Computed values

formula; space group; case; functional; remark; effective mass of electrons [m₀]; experiment
HgTlNO3Cl2; P6_3/mmc, No. 194; -; SG4; doubtful: it relaxed to a cell whose proportions differ from the given one's by over 8%; 1.25; -
C10H10Br4N2Pt; C2/m; -; r2SCAN+D3(BJ); -; 2.97; -
Na2GeI4; I4/mmm, No. 139; -; HLE17; -; 0.18; -
Mg2SiS4; P-3m1; -; GLLB-SC; -; 0.37; -
ordered TiSnS2.5Se1.5; P3m1, No. 156; -; r2SCAN+D3(BJ); -; 0.89; -
ZnCdGe2P2As2; C2; +3% shear strain between [010] and [100]; PBEsol; -; 0.04; -
Li12As2BiP; Imm2, No. 44; uniaxially strained by -2.4% along [010]; r2SCAN; -; 0.29; -
C3H12AlN; R3m, No. 160; cell parameters taken from C3H12GaN; rVV10; doubtful; 1.71; -
CaSiBr6; R-3; -; EV93; -; 2.50; -
Rb2Na2Pb4SbAs3; Cm; -; PBEsol; doubtful: the gap is so narrow that the bands may be inverted; 0.24; -
CsCrTe2; R3m; -; LDA; -; 0.57; -
wurtzite CdS; P63mc; -; HSE06; -; 0.17; electron mass 0.208 m_e (wurtzite)